Simulation summary

Formula & System & Method & Remark & Log10 of the uptake rate on NiAl(110) over that on SiO2 (150 °C) & Log10 of the uptake rate on NiAl(110) over that on SiO2 (250 °C) & Log10 of the uptake rate on NiAl(110) over that on SiO2 (350 °C) \\
\hline
clean NiAl(110) vs. a-SiO2 with 4.1 OH/nm² & initial uptake of bis(cyclopentadienyl)ruthenium with no inhibitor, precursor at 10 Pa & transition-state theory on optB88-vdW//r2SCAN+rVV10 (no better than guessing on published processes) & r2SCAN+rVV10 missed its lab check on sticking probabilities; first steps on ideal surfaces, not a film's selectivity; one patch of a glass that a learned potential made; the slab has a lower form; this approach missed its lab check on selectivity; uptake on NiAl(110) may be too high & 7.9 & 5.6 & 4.1 \\